Simulation summary

elementary step cyclo[C(C(CH)(CH₃))CCHC(CH₃)(O)CHCH]* + O* -> cyclo[C(C(C)(CH₃))CCHC(CH₃)(O)CHCH]* + OH* on the Ru(101̄1) surface by rev-vdW-DF2 (remark: not checked against measurements) -> reaction energy (each species adsorbed separately) 0.40 eV
gas-phase ion-pair formation e⁻ + Htriaz → (CH3)2CHNNNH⁻ + iPr⁺ + e⁻, parent molecule: 1,3-diisopropyltriazene by ωB97M-V//ωB97X-D3(BJ) (remark: not checked against measurements) -> thermochemical threshold energy at 0 K 8.66 eV
rutile SnO2 (space group P42/mnm), vacancy of Sn next to interstitial H, charge -2, spin 1/2, about C1 symmetry, nucleus: O with 2 Sn at 2.07 to 2.10 Å, with the most spin by r²SCAN on HSE06 geometries (remark: in a test radical the isotropic part was over 25% off the all-electron value) -> isotropic ¹⁷O hyperfine coupling a -99.8 MHz, axial ¹⁷O hyperfine coupling b (A∥ = a + 2b) -125 MHz
bare, unpassivated (110) RuAl, Cl atom (in Cl2Sn; bonded to Sn) of reacted SnCl4 (split into Cl2Sn (on Ru) and 2 × Cl (on Al and Ru)), surface coverage 1.00 nm⁻² by PBEsol ΔSCF on r²SCAN+rVV10 geometries (remark: not checked against measurements; other products may be lower; a charge-transfer final state, so the main line may lie higher) -> core-level Cl 2p3/2 binding-energy shift (relative to Cl bonded to Sn in gaseous SnCl4, after adding the adsorbate-free surface's work function) -3.40 eV
m-ZrO₂(010) with TiN(001) top and bottom electrodes and 5.5 additional O atoms per nm², O atom (bonded to 1 H at 1.02 Å, 1 Ti at 2.02 Å and 1 Zr at 2.06 Å; bonded to the added H; 2.0 Å into the monoclinic ZrO2(010) from the electrode's outer plane) at H on O's site (2.0 Å into the monoclinic ZrO2(010) from the electrode's outer plane) in a stack by LAK ΔSCF on r²SCAN geometries (remark: atoms' shifts narrowly missed their lab check; one small model of the interface; includes a wider rearrangement of the stack; atoms move off their sites) -> core-level O 1s binding-energy shift (relative to the same atom without the defect) 1.36 eV
Ba-doped SrTiO₃ perovskite (1 Ba replacing Sr per 4 f.u.), (111) film clamped to the lattice of SrRuO3, space group Pm by r²SCAN+rVV10 (remark: not checked against measurements; for one orientation of the dopants) -> mean bond length of Ba 2.792 Å, shortest bond of Ba 2.741 Å, effective coordination number of Ba 12.0, largest displacement of Ba from its ideal site 0.05 Å, mean bond length of Sr 2.759 Å, shortest bond of Sr 2.694 Å
AlN (space group P6₃mc), 30° 1/3⟨1-100⟩ partial dislocation on the basal plane, Burgers vector 1/3⟨1-100⟩, line along ⟨11-20⟩, glide plane (0001), core structure: shuffle set, without the glide set's core column, dipole array with cores 14 Å apart by r2SCAN (remark: this method missed its lab check) -> core energy above that of the lowest structure in r2SCAN (mean of the Al and N cores) 0.734 eV/Å
self-trapped holes (a peroxide at charge +2) in amorphous In-Ga oxide (In:Ga = 1:5), on atoms within a few Å of an O site at the top of the valence band, originally bonded to Ga at 1.86 Å, In at 2.03 Å, In at 2.13 Å, Fermi level at the conduction band minimum, against the perfect film by r2SCAN (remark: a learned potential made the glass; not checked against measurements, and a related check on crystals missed; one site in one model) -> formation energy (charge +2) 3.31 eV
a-AlOF, ligand transfer F* + Hacac → acac* + HF, which hands acac to a top Al atom (originally bonded to 4 F and 2 O), 1.39 nm² surface cell by ωB97M-V//r²SCAN+rVV10 (remark: not checked against measurements; includes a rearrangement after desorption; one site of one small amorphous model; other bonds change too; the product has a lower form; the starting site has a lower form) -> desorption energy of the gaseous product -0.36 eV
amorphous InGaZnO₄ quenched at 3 K/ps, O atom (bonded to 2 In, 1 Ga and 1 Zn at 1.83 to 2.26 Å), defect-free, melt-quenched sample 2 by HSE06 on r²SCAN geometries (remark: such values missed their lab check; a learned potential made the glass) -> quadrupole coupling C_Q of ¹⁷O 4.03 MHz
a-Si₃N₄ surface bearing 4.3 NH₂ groups and 4.3 NH groups per nm², reaction OctSH → C8H17S* + H* (by S-H scission, opening one of the surface's Si-N bonds; OctSH = 1-octanethiol), 2.33 nm² supercell, gas pressure 10 Pa by transition-state theory on r²SCAN+rVV10 (remark: this method missed its lab check on sticking probabilities; its edge-sharing tetrahedra may be unusually reactive; one patch of a glass that a learned potential made; the slab has a lower form; with estimated vibrations) -> log10 of the prefactor of the reaction from the adsorbed state in s⁻¹ (250 °C) 11.8, log10 of the rate constant of the reaction from the adsorbed state in s⁻¹ (250 °C) 2.2
the gas-phase reaction SbCl2Br → SbCl2 + Br by a collision-limit estimate on r²SCAN-D4//PBE0-D3(BJ) (remark: not checked against measurements) -> log10 of an upper bound on the high-pressure rate constant in s⁻¹ (200 °C) -14.2, log10 of an upper bound on the high-pressure rate constant in s⁻¹ (300 °C) -8.8, log10 of an upper bound on the high-pressure rate constant in s⁻¹ (400 °C) -5.1
Mo (space group Im3̄m), [1̄1̄1] shear on (112) at fixed hydrostatic p = 4 GPa, other σ_ij relaxed, σ and ε taken with respect to the unsheared state at p by r2SCAN -> volume change (at 19.2% shear strain) 1.2 %, volume change (at 21% shear strain) 1.4 %
otherwise H-terminated Si(001)-(2×1) with rebonded SB steps, reaction Cl* + H* → HCl(g) (recombinative desorption) at the two atoms of the upper terrace's last dimer (Si-Cl and Si-H), 4.73 nm² surface cell by transition-state theory on rev-vdW-DF2//r²SCAN+rVV10 (remark: r2SCAN+rVV10 missed its lab check on barriers; a bare dimer is flat rather than buckled in some state; the products lie above the transition state) -> log10 of the rate constant of crossing the barrier in s⁻¹ (400 °C) -4.5, log10 of the rate constant of crossing the barrier in s⁻¹ (600 °C) -0.2, log10 of the rate constant of crossing the barrier in s⁻¹ (800 °C) 2.4, log10 of the rate constant of crossing the barrier in s⁻¹ (1000 °C) 4.2
bare (111) face of copper, reaction Zr(NMe2)4 → Zr(NMe2)3* + NMe2* (Zr(NMe2)4 = tetrakis(dimethylamido)zirconium) at a full inhibitor layer of acetylacetone (enol) (bound by Hacac → C5H7O2* + ½ H2; 2.7 per nm²), less one molecule per cell,, 1.48 nm² supercell by optB88-vdW//r²SCAN+rVV10 (remark: not checked against measurements; the inhibitors move aside, over an unknown barrier) -> transition-state energy (relative to the separated reactants) -0.47 eV, activation barrier (from the adsorbed state) 0.50 eV, shift of the transition-state energy by the inhibitor (inhibited less uninhibited surface, each at its best site) 0.61 eV, reaction energy (from the separated reactants to the adsorbed products) -0.65 eV
[Sc(H₂O)₇]3+ cation in aqueous media, capped octahedral, singlet by ωB97M-V/SMD//B3LYP-D4 with no outer waters -> HOMO energy -12.753 eV, LUMO energy (may be a diffuse state) 0.235 eV, continuum solvation energy -1905.3 kJ/mol, dipole moment (about the center of mass) 4.63 D